Calculated properties

copper rhodium germanide CuRhGe in P-62m, Al-for-Ge substitution (Al_Ge) (next to 6 Cu and 3 Rh), 1 in 9 | AM05 | density of states within about 0.4 eV of the Fermi level: 0.348 states/eV per atom
MoP2 in Cmc21, N substituting for P (5-fold site), 1 in 24 | DFT (PBEsol) | density of states within about 0.4 eV of the Fermi level: 0.195 states/eV per atom
palladium bismuth arsenide PdBiAs in P213 | SCAN+rVV10 | density of states within about 0.4 eV of the Fermi level: 0.380 states/eV per atom
cubic Laves phase NbCr2, Ga-for-Cr substitution (Ga_Cr), 1 in 16 | DFT (PBEsol) | density of states within about 0.4 eV of the Fermi level: 0.978 states/eV per atom
tungsten boride W2B in I4/mcm, Sr-for-W substitution (Sr_W), 1 in 16 | HSEsol | density of states within about 0.4 eV of the Fermi level: 0.386 states/eV per atom
intermetallic Ti6PtAu in Pm-3 | HSE06 hybrid DFT | density of states within about 0.4 eV of the Fermi level: 0.764 states/eV per atom
intermetallic Mg3Y4Ir in P4/mmm | r2SCAN meta-GGA | density of states within about 0.4 eV of the Fermi level: 0.756 states/eV per atom
La3Ir7Rh2 in C2/m | DFT (PBEsol) | density of states within about 0.4 eV of the Fermi level: 0.890 states/eV per atom
SrZn3 in C2/m, (100) surface, 15.2 Å film | r2SCAN meta-GGA | density of states within about 0.4 eV of the Fermi level: 0.495 states/eV per atom
CsCl-type RuSi, Pt-for-Ru substitution (Pt_Ru), 1 in 16 | r²SCAN+D3(BJ)-ATM+SOC (remark: doubtful) | density of states within about 0.4 eV of the Fermi level: 0.309 states/eV per atom
Ga3AlN2As2 in Cm | r2SCAN meta-GGA | density of states within about 0.4 eV of the Fermi level: 0.098 states/eV per atom
nickel silicide NiSi2 in I4/mmm, under -0.75% of biaxial strain in the (001) plane | rev-vdW-DF2 | density of states within about 0.4 eV of the Fermi level: 0.285 states/eV per atom